Task: estimate the PBEsol result for MgTi5Ni6 [C2/m].
Answer: density of states N(E) averaged over approximately E_F ± 0.4 eV 1.051 states/eV per atom

Task: estimate the HISS result for Rh3Co7 [Amm2, orthorhombic].
Answer: computed band gap 0.0 eV

Task: estimate the r2SCAN result for a neutral Hf vacancy (site 4 of 4) in Hf4NbCN4 [R3m] (30-atom cell, from the pure elements) (remark: doubtful).
Answer: defect formation enthalpy ΔH_f 1.6 eV

Task: estimate the WC result for a (100)-oriented MgCdZn4O6 surface [C2/m, monoclinic] (6.5 Å thick film).
Answer: conduction band minimum below the vacuum level 4.5 eV

Task: estimate the Stillinger-Weber (force field) result for CdHg4S2Se3 [Imm2, orthorhombic].
Answer: bulk modulus 58 GPa

Task: estimate the r2SCAN+SOC result for the (100) surface of Rb2CaCl2I2 [I4/mmm] (10.6 Å film) (remark: doubtful: it includes the strain energy of another functional's geometry).
Answer: surface formation energy 0.2 J/m^2

Q: What does r2SCAN give for a (010)-oriented SnSi8C surface [Cm, monoclinic] (7.4 Å thick film)?
A: The WF is 5.0 eV.

Task: estimate the TM result for In2PSb [P-3m1, trigonal].
Answer: density of states N(E) averaged over approximately E_F ± 0.4 eV 0.412 states/eV per atom